Simulation summary

formula	case	theory	remark	result
gaseous Sn(GeH3)Cl3	name: trichloro(germyl)tin	CCSD(T)//ωB97X-D3(BJ)	not checked against measurements	vertical ionization energy 10.64 eV; adiabatic ionisation energy 9.88 eV; EA_v 0.60 eV; EA (adiabatic) 1.79 eV; vertical detachment energy (VDE) of the anion 3.36 eV
hydroxylated (0001) surface of α-Al2O3 at a bridging OH coverage of 15.3 nm⁻²	band of the Al-O stretch of OH bonded to two Al and Hf (the higher in wavenumber of 2 such; one mode per cell) at the reacting site after the step O-H* + O-HfCl3* → (O)2HfCl2* + HCl (earlier: HfCl4 binds at O-H and loses Cl as HCl), 1.4 nm² cell	r2SCAN+rVV10	the product may have lower forms	mean internuclear distance r of the bonds taking part in the stretch 1.818 angstrom; axial component of the bond's Cartesian interatomic force constant 10.8 eV/Å²
the gas-phase silylation Pt(CH3)3Cp + SiH4 → Pt(SiH3)(CH3)2Cp + CH4	-	transition-state theory with Eckart tunneling on PBE0-D3(BJ)//ωB97X-D3(BJ)	not checked against measurements; part of the path wasn't followed, so the barrier may be higher; a lower saddle may exist; one step's saddle wasn't found in DFT	log10 of the high-pressure-limit rate constant (cm³ molecule⁻¹ s⁻¹) at 100 °C -32.4; log10 of the high-pressure-limit rate constant (cm³ molecule⁻¹ s⁻¹) at 200 °C -28.5; log10 of the high-pressure-limit rate constant (cm³ molecule⁻¹ s⁻¹) at 300 °C -25.9; log10 of the high-pressure-limit rate constant (cm³ molecule⁻¹ s⁻¹) at 400 °C -24.1
the gas-phase ion-pair formation e⁻ + Ru(OMe)3 → Ru(OMe)2⁻ + OCH3⁺ (rearranged) + e⁻	-	CCSD(T)//ωB97X-D3(BJ)	not checked against measurements	thermochemical threshold E_th(0 K) 8.49 eV
SiH2(NHtBu)2 adsorbed on bare TiN(111), ending in Ti	coverage 0.68 per nm², intact	r2SCAN+rVV10	the slab's magnetism is unchecked; the slab's magnetism is probably much exaggerated; at best metastable, as a reacted form is lower in r2SCAN+rVV10	q_ads (Bader, net) -1.28 e; adsorbate-induced work function change -0.92 eV; unsigned net spin moment of the adsorbate by Hirshfeld population analysis 0.38 Bohr magnetons
zinc blende silicon carbide	Al_Si–v_C complex, in its lowest form at each charge	HSE06	not checked against measurements	lowest principal elastic dipole moment at charge +1 and E_F = E_v (positive sign: defect expands the lattice) 0.4 eV; intermediate principal double-force moment of the defect (elastic dipole, positive = expansive), charge +1, Fermi level at the top of the valence band 3.1 eV; maximum principal elastic dipole, charge +1, E_F − E_VBM = 0 (positive for expansion) 3.1 eV
Si(100)-(2×1), with one OH and one H on each dimer, and every OH on the same side of the row	C atom (in a molecule with no bond to the surface; bonded to 3 H and N; one of 2 alike) of intact adsorbed 1,3-dimethylimidazol-2-ylidene, coverage 0.85 per nm²	r2SCAN ΔSCF on r2SCAN+rVV10 geometries	the surface is metastable, as it has a lower form; at best metastable, as a reacted form is lower	C 1s binding energy (referenced to the vacuum level of the adsorbate-free surface, calibrated to one measured line) 291.48 eV
Zn-doped 4H-SiC (P6₃mc, 1.3×10²¹ cm⁻³, 2.78% of Si sites substituted)	periodic array of neutral dopants, site beside 4 C (hexagonal), at the undoped r2SCAN lattice, site symmetry 3m, no spin-orbit coupling	HSE06 on r2SCAN geometries	not checked against measurements; another form is close in energy, and other methods may prefer it	change in CBM energy due to doping, with the host atom cores as reference 0.125 eV; CBM spectral weight 97 %; proportion of the CBM wavefunction residing on Zn 0.9 %; minority-minus-majority spin splitting of the conduction band minimum (CBM) 0.023 eV